DFT results

formula	symmetry	method	calculated E_gap [eV]	measured
ordered In0.8Ga0.2As	R3m	HSE06	0.36	In0.8Ga0.2As (alloy, F-43m): band gap = 0.51 eV (film, 300 K, direct; epitaxial single crystal on (100) GaAs, n = 1e17-1e18 cm-3, electroreflectance)
K2B4N5H	Pnma	HSE06	3.35	-
LiAlSi2P4	I-4	HSE06	1.94	-
Tl3VO4	Imm2	HSE06	3.37	-
NaNbTeO6	R3	HSE06	3.66	-
Zr(TeO3)2	P21/c	HSE06	4.52	-
Cs2MgSnSe4	I-42m	HSE06	2.89	-
Y11Ga20SbO48	F222	r2SCANh	3.77	-